Simulation summary

r2SCAN meta-GGA predicts that orthorhombic BiAl₂SbO₈ [Cmmm, #65] has a second-order elastic constant C$_{44}$ of 147 GPa, a second-order elastic constant C$_{55}$ of 92.5 GPa and a second-order elastic constant C$_{66}$ of 60.0 GPa.
r2SCAN meta-GGA predicts that La$_2$Cu$_4$InGa$_3$ [P$\bar{4}$m2] has a second-order elastic constant C$_{11}$ of 154 GPa, a second-order elastic constant C$_{12}$ of 40.9 GPa, a second-order elastic constant C$_{13}$ of 71.8 GPa, a second-order elastic constant C$_{33}$ of 128 GPa, a second-order elastic constant C$_{44}$ of 38.5 GPa and a second-order elastic constant C$_{66}$ of 31.1 GPa.
r2SCAN meta-GGA gives double perovskite Sr$_2$GdNbO$_6$ a second-order elastic constant C$_{11}$ of 229 GPa, a second-order elastic constant C$_{12}$ of 115 GPa, a second-order elastic constant C$_{13}$ of 89.7 GPa, a second-order elastic constant C$_{22}$ of 236 GPa, a second-order elastic constant C$_{23}$ of 82.4 GPa and a second-order elastic constant C$_{33}$ of 255 GPa.
r²SCAN+rVV10 gives gallium niobate (GaNbO$_4$) [I$\bar{4}$] a second-order elastic constant C$_{16}$ of -1.8 GPa.
r2SCAN meta-GGA predicts that Zn2Ta2O7 [C2/c] (remark: elastically unstable) has a second-order elastic constant C$_{46}$ of -9.8 GPa.
r²SCAN+U predicts that Ni2FePdO6 [R3] has a second-order elastic constant C$_{15}$ of -25.2 GPa.
r²SCAN+rVV10 predicts that C12H8Cl3NO2S [P-1] has a second-order elastic constant C$_{11}$ of 17.9 GPa, a second-order elastic constant C$_{12}$ of 9.7 GPa, a second-order elastic constant C$_{13}$ of 7.3 GPa, a second-order elastic constant C$_{22}$ of 22.4 GPa, a second-order elastic constant C$_{23}$ of 4.2 GPa and a second-order elastic constant C$_{33}$ of 21.1 GPa.
r²SCAN+U gives BaCo(SO$_4$)$_2$ [P$\bar{1}$] a second-order elastic constant C$_{44}$ of 28.0 GPa, a second-order elastic constant C$_{55}$ of 27.3 GPa, a second-order elastic constant C$_{66}$ of 32.3 GPa, a second-order elastic constant C$_{14}$ of 0.2 GPa, a second-order elastic constant C$_{15}$ of 10.4 GPa and a second-order elastic constant C$_{16}$ of -14.6 GPa.
r2SCAN meta-GGA predicts that MgZrZn$_3$ [Cmcm] has a second-order elastic constant C$_{44}$ of 58.0 GPa, a second-order elastic constant C$_{55}$ of 56.2 GPa and a second-order elastic constant C$_{66}$ of 35.3 GPa.
r2SCAN meta-GGA predicts that LaMnPN [P4/nmm] has a second-order elastic constant C$_{11}$ of 258 GPa, a second-order elastic constant C$_{12}$ of 126 GPa, a second-order elastic constant C$_{13}$ of 86.8 GPa, a second-order elastic constant C$_{33}$ of 321 GPa, a second-order elastic constant C$_{44}$ of 95.9 GPa and a second-order elastic constant C$_{66}$ of 121 GPa.
r²SCAN+U predicts that Rb$_2$CrCl$_5$·H$_2$O [Pnma] has a second-order elastic constant C$_{44}$ of 11.5 GPa, a second-order elastic constant C$_{55}$ of 8.7 GPa and a second-order elastic constant C$_{66}$ of 11.1 GPa.
r2SCAN meta-GGA gives Sr3Zn2In4 [C2/m] a second-order elastic constant C$_{46}$ of -5.2 GPa.
r2SCAN meta-GGA predicts that KCaAsO$_4$ [Cmcm] has a second-order elastic constant C$_{44}$ of 39.6 GPa, a second-order elastic constant C$_{55}$ of 26.5 GPa and a second-order elastic constant C$_{66}$ of 36.0 GPa.
r2SCAN meta-GGA predicts that CuAuSi$_2$ [P2/m] has a second-order elastic constant C$_{46}$ of 19.2 GPa.
r2SCAN meta-GGA gives Zr$_3$Bi$_2$Te [Cmcm] a second-order elastic constant C$_{44}$ of 43.7 GPa, a second-order elastic constant C$_{55}$ of 68.9 GPa and a second-order elastic constant C$_{66}$ of 70.7 GPa.
r²SCAN+rVV10 gives BaSn$_2$Te$_3$ [C2/c] a second-order elastic constant C$_{11}$ of 81.3 GPa, a second-order elastic constant C$_{12}$ of 3.7 GPa, a second-order elastic constant C$_{13}$ of 28.3 GPa, a second-order elastic constant C$_{22}$ of 57.7 GPa, a second-order elastic constant C$_{23}$ of 3.3 GPa and a second-order elastic constant C$_{33}$ of 76.4 GPa.
r2SCAN meta-GGA predicts that Hf$_4$InC$_3$ [P6$_3$/mmc] has a second-order elastic constant C$_{11}$ of 382 GPa, a second-order elastic constant C$_{12}$ of 84.7 GPa, a second-order elastic constant C$_{13}$ of 80.0 GPa, a second-order elastic constant C$_{33}$ of 315 GPa and a second-order elastic constant C$_{44}$ of 118 GPa.
r²SCAN+U predicts that AgTi(SO4)2 [C2/m] has a second-order elastic constant C$_{46}$ of 11.8 GPa.
r2SCAN meta-GGA gives V$_2$AuC [P6$_3$/mmc] a second-order elastic constant C$_{11}$ of 354 GPa, a second-order elastic constant C$_{12}$ of 110 GPa, a second-order elastic constant C$_{13}$ of 139 GPa, a second-order elastic constant C$_{33}$ of 346 GPa and a second-order elastic constant C$_{44}$ of 74.4 GPa.
r²SCAN+U gives FeGe(BO3)2 [P-1] a second-order elastic constant C$_{24}$ of 26.4 GPa, a second-order elastic constant C$_{25}$ of -12.8 GPa, a second-order elastic constant C$_{26}$ of 12.2 GPa, a second-order elastic constant C$_{34}$ of -3.8 GPa, a second-order elastic constant C$_{35}$ of -3.1 GPa and a second-order elastic constant C$_{36}$ of 1.9 GPa.
r2SCAN meta-GGA gives Y3AuO6 [P-1] a second-order elastic constant C$_{44}$ of 66.5 GPa, a second-order elastic constant C$_{55}$ of 83.2 GPa, a second-order elastic constant C$_{66}$ of 57.8 GPa, a second-order elastic constant C$_{14}$ of 6.3 GPa, a second-order elastic constant C$_{15}$ of -9.7 GPa and a second-order elastic constant C$_{16}$ of -3.9 GPa.
r²SCAN+rVV10 gives BaP [Pbca] a second-order elastic constant C$_{44}$ of 7.0 GPa, a second-order elastic constant C$_{55}$ of 21.5 GPa and a second-order elastic constant C$_{66}$ of 17.2 GPa.
r2SCAN meta-GGA gives Pt8Te [I4/mmm] a second-order elastic constant C$_{11}$ of 299 GPa, a second-order elastic constant C$_{12}$ of 190 GPa, a second-order elastic constant C$_{13}$ of 218 GPa, a second-order elastic constant C$_{33}$ of 275 GPa, a second-order elastic constant C$_{44}$ of 65.1 GPa and a second-order elastic constant C$_{66}$ of 32.6 GPa.
r2SCAN meta-GGA predicts that Mg$_2$CuAuAs$_2$ [Pm] has a second-order elastic constant C$_{46}$ of 13.2 GPa.